crystal & symmetry & case & method & remark & site energy relative to the r2SCAN minimum, Cl surrounded by 4 Al with displaced host Ni, ZPE-uncorrected [eV] \\
\hline
Al3Ni2 & P-3m1 & Cl at an interstitial site (Cl_i), another low site, Cl takes a site of Ni and pushes that atom out, Cl next to 4 Al, host Ni displaced off the lattice sites, 0.69 Å from the nearest ideal Ni site & RPBE on rescaled r²SCAN geometries & not checked against measurements; the lowest interstitial has a host atom off its site, which may take a high barrier to reach & 0.03 \\